First-principles data

Formula; Space group; System; Theory; Remark; E − E(most stable terrace site) [eV]
Ru; P63/mmc; adsorbed atomic B on the (0001) surface, unreconstructed, with the A step (close-packed, with a square microfacet), on the vicinal (01-19) surface with terraces 10.5 Å wide on average, between A and B steps in turn, one B per 8.1 Å of step, with B at the step, bonded to 2 Ru of the step's foot and 2 Ru of the step's edge; GGA-PBEsol; not checked against measurements; -0.83
Mo (molybdenum); Im-3m; Br adatom on the (110) surface, surface: vicinal (5 4 -1) (no reconstruction), step-edge direction: [1-11], terrace width: 11.5 Å, coverage: 1 Br per 8.1 Å of step, adsorption site: step, coordination: 2 step-edge Mo; RPBE on rescaled PBEsol geometries; not checked against measurements; -0.36